Calculated properties

r²SCAN run on Cu3Au-type VPt3 finished: density = 17.82 g/cm³, energy above competing phases = -22 meV/atom, cohesive energy = 5.93 eV/atom, states at Fermi level = 0.92 per eV per atom